Hf<sub>5</sub>TiS<sub>6</sub> [P-62m], biaxial ε<sub>∥</sub> = -1%, (0001) plane
functional: PET-OMAD-S (machine-learned potential)
remark: without LO-TO splitting
highest-frequency Γ mode without LO–TO splitting: 371 cm-1

RbLiWO4 [I-4]
functional: PET-OMat-S+D3(BJ) (machine-learned potential)
atomic volume: 18.9 Å^3/atom

NbRh [Cmmm]
functional: r2SCAN
volumetric mass density: 10.34 g cm⁻³
⟨d<sub>NN</sub>⟩: 2.737 Å
unit-cell parameter a: 6.445 Å
lattice parameter b: 6.819 Å
c-axis lattice parameter: 2.861 Å
average nearest-neighbor distance at the 11-coordinate Nb site: 2.786 Å

Al4NP2As [Pmm2], +1% uniaxial strain along [001], other dimensions held
functional: HSE06
calculated band gap: 1.50 eV

Al<sub>4</sub>AuCu [I422]
functional: PET-MAD-S 1.6 (machine-learned potential)
G<sub>H</sub>: 34.52 GPa
isotropic Young's modulus in the Voigt–Reuss–Hill (VRH) scheme: 94.28 GPa
single-crystal elastic constant C11: 181.4 GPa
single-crystal elastic constant C12: 95.48 GPa
single-crystal elastic constant C13: 81.52 GPa
single-crystal elastic constant C33: 175.0 GPa

Ba<sub>2</sub>SrAs<sub>2</sub> [P-3m1]
functional: M06
calculated band gap: 1.63 eV

ZrWSn<sub>2</sub>Se<sub>4</sub>S<sub>4</sub> [P-1]
functional: r2SCAN+D3(BJ)-ATM
D(E) averaged from about 0.4 eV below to about 0.4 eV above E<sub>F</sub>: 0.394 states/eV per atom

Pt4Ta3Nb [I4/mmm], on the lattice of Pt4NbV3
functional: r2SCAN
lowest Γ-point phonon frequency excluding acoustic modes (imaginary reported as negative): 96.88 cm-1